Rb2H4AsPO8 [C2]; DFT-r2SCAN; volume 14 Å³/atom
monoclinic CdI$_{3}$ [#5], (100) in-plane biaxial strain of +2.4%; r²SCAN+rVV10; onset of strong absorption (10 per μm) 2.530 eV; reflectance at 589 nm 19.80 %; refractive index at 589 nm 2.603; extinction coefficient at 589 nm 0.002; refractive index at 193 nm 2.045; extinction coefficient at 193 nm 0.872
MgZrPt [P-62m]; DFT-r2SCAN; elastic constant C33 145.4 GPa; elastic constant C44 56.47 GPa; Poisson's ratio (Hill average) 0.378; longitudinal speed of sound in a polycrystal 4.385 km/s; transverse speed of sound in a polycrystal 1.943 km/s; elastic Debye temperature 245.3 K
Mg3La3RuPd2 [P-62m]; DFT-PBEsol; volume 23 Å³/atom
Sr8AuN4 [R-3m, #166], +1.2% [11-20]/[0001] shear strain; DFT-PBEsol; density of states within about 0.4 eV of the Fermi level 0.273 states/eV per atom; energy relative to the unstrained cell 0.102 meV/atom; shear stress 0.102 GPa
tetragonal MgMnSi [#129]; DFT-HSE06 (remark: doubtful); formation energy -0.1 eV/atom
orthorhombic Lu$_{4}$PdPtN$_{4}$ [#65]; DFT-HSE06; theoretical band gap 0.0 eV
SbAl2NAs2 [Imm2]; DFT (LDA) (remark: doubtful: it includes the strain energy of another functional's geometry); formation energy -0.2 eV/atom
WReS2Se2 [P3m1]; DFT (LDA); density of states within about 0.2 eV of the Fermi level 0.633 states/eV per atom
Al4NP2Sb [P1]; PET-OMAD-S (machine-learned potential); bulk modulus 72 GPa
tetragonal YAu$_{2}$Al$_{2}$ [#139]; GAM (remark: doubtful: it relaxed to a cell whose proportions differ from the given one's by over 8%); volume 20 Å³/atom
rhombohedral MgPb$_{3}$S$_{3}$Se [#160]; DFT-r2SCAN; formation energy -0.9 eV/atom
tetragonal TiAg$_{2}$Al [#123]; HSE12 (remark: doubtful); spin polarisation near the Fermi level 5.24 %; elastic constant C12 57.74 GPa
cubic TaMo$_{2}$ [#227], constrained to the TaCr$_{2}$ lattice; PET-OMat-S (machine-learned potential); bulk modulus 500 GPa
MgTiN2 [P3m1]; DFT-PBEsol (remark: without LO-TO splitting); highest zone-center phonon 689 cm-1
orthorhombic zinc diarsenide [#33]; DFT-HSE06; lattice constant a 9.742 Å; lattice constant b 5.408 Å; lattice constant c 5.367 Å; density 5.056 g/cm³; mean distance to the nearest neighbour 2.420 Å [measured: ZnAs2 (orthorhombic): density = 5.08 g/cm³]
monoclinic Sr$_{2}$ZrBiO$_{6}$ [#14], under uniaxial strain of +0.75% in the [010] direction; DFT-PBEsol; volume 15 Å³/atom
monoclinic ZrTi$_{3}$Si$_{3}$Ge [#6], under +1.8% shear between [100] and [010]; HSEsol; theoretical band gap 0.0 eV
cubic Nb$_{6}$MnIn [#200]; PET-OMat-S (machine-learned potential) (remark: without LO-TO splitting); highest zone-center phonon 270 cm-1
Ag3InP2O8 [C2/m], +1.5% biaxial strain in the (001) plane; AK13; theoretical band gap 2.5 eV
trigonal CoNiAl [#156]; DFT-r2SCAN (remark: doubtful); volume 12 Å³/atom
rhombohedral Pt$_{4}$GeTe$_{5}$ [#166], (11$\bar{2}$0) in-plane biaxial strain of -1.2%; DFT-r2SCAN; volume 22 Å³/atom
monoclinic cobalt phosphoselenide [#14], at a pressure of 3 GPa; DFT-PBEsol; volume 14 Å³/atom
Hf2Sn3Te10 [P-3m1], -1% biaxial strain in the (0001) plane; rev-vdW-DF2; density of states within about 0.4 eV of the Fermi level 0.460 states/eV per atom; energy relative to the unstrained cell 1.653 meV/atom; mean in-plane stress, positive in tension -0.693 GPa